β-Si3N4 (space group P63/m, #176), neutral nitrogen vacancy (V_N) (site 2 of 2), Si-rich limit, 28-atom supercell / PET-OMat-S (machine-learned potential) / formation energy: 2.7 eV
HfO2 (space group P42/nmc, #137), neutral interstitial hafnium (Hf_i), biaxially strained by +2.25% in the (001) plane, supercell of 24 atoms, hafnium-rich / DFT (PBE) (remark: doubtful: it includes the strain energy of another functional's geometry) / formation energy: 5.3 eV
Al2Ga2AsPSb2 (space group Pm, #6), neutral aluminum-on-antimony antisite (Al_Sb) (site 2 of 2), 32-atom supercell, referenced to the pure elements / DFT (PBEsol) (remark: doubtful: it includes the strain energy of another functional's geometry) / formation energy: 1.9 eV
AgTaO3 (space group R-3c, #167), neutral silver-on-tantalum antisite (Ag_Ta), 40-atom supercell, referenced to the pure elements / PET-OMat-S (machine-learned potential) / formation energy: 12.0 eV
PbZrS2F2, neutral zirconium-on-lead antisite (Zr_Pb) in a sheet, 24-atom supercell, referenced to the pure elements / DFT (PBE) (remark: doubtful: it includes the strain energy of another functional's geometry) / formation energy: -0.6 eV
NaSbSeTe (space group R3m, #160), neutral selenium-on-sodium antisite (Se_Na), 28-atom supercell, referenced to the pure elements / DFT (PBEsol) / formation energy: 2.5 eV
WMo (space group P4/mmm, #123), neutral molybdenum vacancy (V_Mo), biaxially strained by +0.75% in the (001) plane, supercell of 32 atoms, tungsten-rich / DFT (PBE) / formation energy: 3.4 eV
Mg2ZnO3 (space group P2/m, #10), neutral magnesium vacancy (V_Mg) (site 1 of 3), 24-atom supercell, referenced to the pure elements / SevenNet-l3i5 (machine-learned potential) / formation energy: 7.2 eV
AlB2-type TiB2 (space group P6/mmm, #191), neutral titanium vacancy (V_Ti), Ti-rich limit, 24-atom supercell / DFT (PBEsol) / formation energy: 5.9 eV
GeSi3O8 (space group P2/m), neutral Ge-on-Si antisite (site 2 of 2), 72-atom cell, from the pure elements / DFT (PBE) / formation energy: 3.1 eV
CaCuO2 (space group P4/mmm, #123), neutral oxygen vacancy (V_O), 32-atom supercell, referenced to the pure elements / DFT (PBE) / formation energy: 2.2 eV
Pt4TeS3Se4 (space group P3, #143), neutral platinum-on-selenium antisite (Pt_Se) (site 2 of 2), 36-atom supercell, referenced to the pure elements / SCAN (remark: doubtful: it includes the strain energy of another functional's geometry) / formation energy: 0.8 eV
Bi2Al4O9 (space group Pbam), neutral Al vacancy (6-fold site), 30-atom cell, from the pure elements / DFT (PBE) / formation energy: 11.4 eV
Si3P4 (space group I-43d, #220), neutral phosphorus vacancy (V_P), Si-rich limit, 28-atom supercell / DFT (PBEsol) (remark: doubtful: it includes the strain energy of another functional's geometry) / formation energy: 2.0 eV
LaRu2Si2 (space group I4/mmm), neutral Ru vacancy, 25-atom cell, from the pure elements / DFT (PBE) (remark: doubtful: it includes the strain energy of another functional's geometry) / formation energy: 2.4 eV
Heusler LiAg2In, neutral indium vacancy (V_In), 32-atom supercell, referenced to the pure elements / PET-MAD-S 1.6 (machine-learned potential) / formation energy: 1.5 eV